| Formula | Symmetry | Case | Theory | Relative DMFT spectral weight of the magnetic ions at the poorer gap edge (taken as 0 for no gap or a gap set by a wide band) [%] |
|---|---|---|---|---|
| LuCrCoSi2 | P4/nmm | j: 0.78, double counting: fixed, bands: pbesol, kelvin: 600 | PBEsol+DMFT at 600 K with J = 0.78 eV and a fixed double counting | 0.00 |
| In5Mn7Ta8 | P-4m2 | - | PBEsol+DMFT at 600 K with a fixed double counting | 0.00 |
| RuSr3NaO6 | R-3c | double counting: following, bands: r2scan, kelvin: 600 | r2SCAN+DMFT at 600 K | 50 |
| barium vanadium sulfide (BaVS3) | Cmcm | j: 1.0, double counting: following, bands: r2scan, kelvin: 600 | r2SCAN+DMFT at 600 K with J = 1 eV | 0.00 |
| TiTaMn4 | P63mc | double counting: fixed, bands: r2scan, kelvin: 600 | r2SCAN+DMFT at 600 K with a fixed double counting | 0.00 |
| BaSrRuNbO6 | F-43m | - | PBEsol+DMFT at 600 K | 0.00 |
| Co5Si3 | P6_3/mcm | double counting: fixed, bands: pbesol, kelvin: 600 | PBEsol+DMFT at 600 K with a fixed double counting | 0.00 |
| MoW | Cmmm | - | r2SCAN+DMFT at 600 K with a fixed double counting | 0.00 |